Simulation summary

- Ti2Ru (010) surface (Cmcm, No. 63), 6.6 Å film: DFT-PBEsol surface energy 2.62 J/m²
- Hf4MoPd3 (110) surface (P4/mmm, No. 123), 9.2 Å film: hybrid DFT (HSE06) (remark: doubtful: it includes the strain energy of another functional's geometry) surface energy 1.78 J/m²
- PdZn5 (10-10) surface (P-62m, No. 189), 12.2 Å film: DFT (r2SCAN) surface energy 0.99 J/m²
- YZn2Ga2 (100) surface (I4/mmm, No. 139), 8.1 Å film: hybrid DFT (HSE06) (remark: doubtful: it includes the strain energy of another functional's geometry) surface energy 1.01 J/m²
- Ba3Ag2Sn2 (C2/m), (010) surface, 9.9 Å film: AM05 (remark: doubtful: it includes the strain energy of another functional's geometry) surface energy 0.69 J/m²
- CsAuF6 (cesium hexafluoroaurate) (R-3, No. 148), (11-20) facet, 11.9 Å film: optB88-vdW (remark: doubtful: it includes the strain energy of another functional's geometry) surface energy 0.23 J/m²
- Sc5Ir4Ga (110) surface (P4/mmm, No. 123), 9.1 Å film: DFT (r2SCAN) surface energy 1.71 J/m²
- CaPd2Sb (Pnma), (001) surface, 9.1 Å film: DFT-PBEsol surface energy 1.06 J/m²
- RuPt2 (001) surface (I4/mmm, No. 139), 11.7 Å film: rev-vdW-DF2 (remark: doubtful: it includes the strain energy of another functional's geometry) surface energy 1.99 J/m²
- Ca3RhCu (Pmmn), (001) surface, 6.5 Å film: optB88-vdW (remark: doubtful: it includes the strain energy of another functional's geometry) surface energy 0.64 J/m²
- Zr4NS (110) surface (I41md, No. 109), 8.4 Å film: MACE-MPA-0 (machine-learned potential) surface energy 1.54 J/m²
- Ag2S3 (100) surface (Fdd2, No. 43), 15.0 Å film: DFT-PBEsol surface energy 0.49 J/m²
- Zr2Ni2In (Cmmm), (110) surface, 3.8 Å film: DFT (r2SCAN) surface energy 1.98 J/m²
- Au5Zn2Al2 (110) surface (C2/m, No. 12), 8.2 Å film: hybrid DFT (HSE06) (remark: doubtful: it includes the strain energy of another functional's geometry) surface energy 0.93 J/m²
- CaMn2Sb2 (11-20) surface (P-3m1, No. 164), 8.3 Å film: DFT-PBEsol (remark: not the ground state) surface energy 0.72 J/m²
- Mg3YCu3 (P63/m), (0001) surface, 8.7 Å film: SOGGA (remark: doubtful: it includes the strain energy of another functional's geometry) surface energy 1.12 J/m²
- Pd2Te2SeS (100) surface (P21, No. 4), 12.2 Å film: DFT-PBEsol surface energy 0.43 J/m²
- VZrCN (11-20) surface (R-3m, No. 166), 7.7 Å film: DFT (r2SCAN) surface energy 2.51 J/m²
- ZrWMoN2 (010) surface (Cc, No. 9), 5.2 Å film: TM (remark: doubtful: it includes the strain energy of another functional's geometry) surface energy 2.59 J/m²
- Y4CuIn (110) surface (P21/m, No. 11), 8.3 Å film: DFT-PBEsol (remark: doubtful: the cells may differ in a second way, such as a distortion that only some of them made, so their differences needn't come from the stated change) surface energy 1.15 J/m²
- Fe2Co2Al7 (010) surface (C2/m, No. 12), 11.1 Å film: DFT (r2SCAN) surface energy 2.07 J/m²
- ZrCoSi3 (100) surface (Cmmm, No. 65), 3.8 Å film: hybrid DFT (HSE06) (remark: doubtful: it includes the strain energy of another functional's geometry) surface energy 1.57 J/m²
- CsAsH2 (010) surface (Cm, No. 8), 8.9 Å film: SCAN+rVV10 (remark: doubtful: it includes the strain energy of another functional's geometry) surface energy 0.20 J/m²
- TiNiAl2 (001) surface (Cmcm, No. 63), 6.2 Å film: DFT-PBEsol surface energy 2.37 J/m²